[DFT (PBE)] HfZrV2Si2Ge2 [Pmm2]: D(E) averaged from about 0.4 eV below to about 0.4 eV above EF = 0.784 states/eV per atom
[DFT (PBEsol)] La3TiAl2O9 [Cmmm], +1.6% biaxial strain in the (001) plane, other dimensions held: D(E) averaged from about 0.4 eV below to about 0.4 eV above EF = 0.266 states/eV per atom, electron spin polarization in an energy window around EF = 35.31 %, maximum spin magnetic moment on a single atom = 0.634 μ_B, strain-induced change in total energy = 7.529 meV per atom, mean in-plane stress σ∥ (positive = tensile) = 6.896 GPa
[DFT (LDA)] molybdenum rhenium tin sulfide MoReSn2S8 [No. 156], +3% (0001) biaxial strain, out-of-plane dimension fixed: D(E) averaged from about 0.4 eV below to about 0.4 eV above EF = 0.246 states/eV per atom
[DFT (PBE)] magnesium mercury cobalt oxide Mg2HgCo3O6 [No. 156]: D(E) averaged from about 0.4 eV below to about 0.4 eV above EF = 0.573 states/eV per atom, electron spin polarization in an energy window around EF = -59.97 %, maximum spin magnetic moment on a single atom = 2.667 μ_B
[DFT (r2SCAN)] NbPCl [No. 187]: D(E) averaged from about 0.4 eV below to about 0.4 eV above EF = 0.606 states/eV per atom
[WC] MgHgTe10 [C2/m]: D(E) averaged from about 0.4 eV below to about 0.4 eV above EF = 0.331 states/eV per atom
[DFT (PBEsol)] Hf5ZrC2N4 [No. 164]: D(E) averaged from about 0.4 eV below to about 0.4 eV above EF = 0.262 states/eV per atom
[DFT (r2SCAN)] tantalum tungsten silicide Ta6WSi7 [No. 12]: D(E) averaged from about 0.4 eV below to about 0.4 eV above EF = 0.335 states/eV per atom
[DFT (LDA)] hafnium titanium vanadium oxide HfTi2VO8 [No. 3], ε_[010] = +2%, uniaxial (remark: doubtful): D(E) averaged from about 0.4 eV below to about 0.4 eV above EF = 0.278 states/eV per atom, electron spin polarization in an energy window around EF = 79.52 %
[WC] lanthanum manganese iron silicide La4Mn3FeSi4 [No. 25], +3% (001) biaxial strain, out-of-plane dimension fixed (remark: doubtful): D(E) averaged from about 0.4 eV below to about 0.4 eV above EF = 0.935 states/eV per atom, electron spin polarization in an energy window around EF = -36.99 %, maximum spin magnetic moment on a single atom = 1.938 μ_B
[DFT (PBE)] titanium aluminum carbide TiAl3C3 [No. 194], +2% (0001) biaxial strain, out-of-plane dimension fixed (remark: doubtful: the average over energy may be far from the value at the Fermi level itself, and can even change the other way): D(E) averaged from about 0.4 eV below to about 0.4 eV above EF = 0.238 states/eV per atom
[TPSS] aluminum tantalum selenide AlTaSe4 [No. 187] (remark: doubtful): D(E) averaged from about 0.4 eV below to about 0.4 eV above EF = 0.683 states/eV per atom
[DFT (LDA)] niobium molybdenum tungsten sulfide NbMo2WS8 [No. 187] (remark: doubtful): D(E) averaged from about 0.4 eV below to about 0.4 eV above EF = 0.189 states/eV per atom
[DFT (PBE)] Ag11CuSn4 [Fmm2]: D(E) averaged from about 0.4 eV below to about 0.4 eV above EF = 0.261 states/eV per atom
[DFT (PBEsol)] La3Rh2 intermetallic [No. 148]: D(E) averaged from about 0.4 eV below to about 0.4 eV above EF = 0.809 states/eV per atom
[rSCAN] NbSiC2 [No. 186]: D(E) averaged from about 0.4 eV below to about 0.4 eV above EF = 0.328 states/eV per atom
[MS2] YAg2Al3 intermetallic [No. 191], lattice fixed to that of YNi2Al3: D(E) averaged from about 0.4 eV below to about 0.4 eV above EF = 0.353 states/eV per atom
[DFT (r2SCAN)] niobium tungsten molybdenum sulfide Nb2WMoS8 [No. 25], +2% (010) biaxial strain, out-of-plane dimension fixed: D(E) averaged from about 0.4 eV below to about 0.4 eV above EF = 0.386 states/eV per atom
[PBEsol+SOC] cubic RuTe2, external pressure of 6 GPa: D(E) averaged from about 0.4 eV below to about 0.4 eV above EF = 0.557 states/eV per atom
[DFT (PBEsol)] cobalt nickel silicide CoNi4Si10 [No. 166], external pressure of 9 GPa: D(E) averaged from about 0.4 eV below to about 0.4 eV above EF = 0.204 states/eV per atom
[r2SCAN+rVV10] W3ZrSe8 [Pmm2], +1% uniaxial strain along [001]: D(E) averaged from about 0.4 eV below to about 0.4 eV above EF = 0.260 states/eV per atom
[DFT (PBE)] CaCdLi10 [P6/mmm] (remark: doubtful): D(E) averaged from about 0.4 eV below to about 0.4 eV above EF = 0.536 states/eV per atom
[DFT (PBEsol)] PdSe2 [Pa-3]: D(E) averaged from about 0.4 eV below to about 0.4 eV above EF = 0.562 states/eV per atom, VRH shear modulus G = 22.97 GPa, Hill Young's modulus EH = 63.80 GPa, elastic stiffness coefficient c11 = 119.8 GPa, elastic stiffness coefficient c12 = 83.19 GPa, elastic stiffness coefficient c44 = 26.74 GPa
[DFT (r2SCAN)] titanium niobium nitride Ti5NbN6 [No. 164]: D(E) averaged from about 0.4 eV below to about 0.4 eV above EF = 0.415 states/eV per atom
[DFT (PBEsol)] rhombohedral Bi [R-3m] (remark: doubtful): D(E) averaged from about 0.4 eV below to about 0.4 eV above EF = 0.209 states/eV per atom
[DFT (PBE)] NiAg3In8 intermetallic [No. 5] (remark: doubtful): D(E) averaged from about 0.4 eV below to about 0.4 eV above EF = 0.373 states/eV per atom
[DFT (LDA)] δ3-MoN: D(E) averaged from about 0.4 eV below to about 0.4 eV above EF = 0.401 states/eV per atom
[rev-vdW-DF2] ordered NiS0.5Se0.5 [No. 156]: D(E) averaged from about 0.4 eV below to about 0.4 eV above EF = 0.806 states/eV per atom
[RPBE] C14 TaCo2 [P63/mmc], no spin: D(E) averaged from about 0.4 eV below to about 0.4 eV above EF = 1.443 states/eV per atom
[DFT (PBEsol)] W3ZrS4Se4 [No. 187], -1.2% biaxial strain parallel to (0001): D(E) averaged from about 0.4 eV below to about 0.4 eV above EF = 0.262 states/eV per atom
[SCAN] CsCl-type MnAu: D(E) averaged from about 0.4 eV below to about 0.4 eV above EF = 0.416 states/eV per atom, maximum spin magnetic moment on a single atom = 4.182 μ_B; vs lab value: MnAu (distorted CsCl type, P4/mmm): ordered moment 3.5 μB (for Mn)
[DFT (PBEsol)] Zr2CO [Imma]: D(E) averaged from about 0.4 eV below to about 0.4 eV above EF = 0.316 states/eV per atom